BaSr2CaAg (space group P4/mmm, #123); r²SCAN; net spin moment: 0.01 μ_B/atom
Ti3O5 (space group P1); r2SCAN+U; net spin moment: 0.00 μ_B/atom
Cs4Ce3ThTe8 (space group R-3m); r2SCAN+rVV10; net spin moment: 0.08 μ_B/atom
Rb2NaMoCl6 (space group Fm-3m); r2SCAN+U+rVV10; net spin moment: 0.00 μ_B/atom